Q: What does DFT (r2SCAN) give for a (103)-oriented NbV3Mn6 surface [P4/mmm]?
A: The work function is 3.95 eV.

Q: What does DFT (r2SCAN) give for the (201) surface of Mn2Pd6B [P4/mmm]?
A: The work function is 4.75 eV.

Task: estimate the DFT (r2SCAN) result for the (112) surface of Fe6CoPt2 [I4/mmm].
Answer: work function 4.54 eV

Q: What does DFT (r2SCAN) give for the (001) surface of HfN2 [I4/mcm]?
A: The work function is 4.81 eV.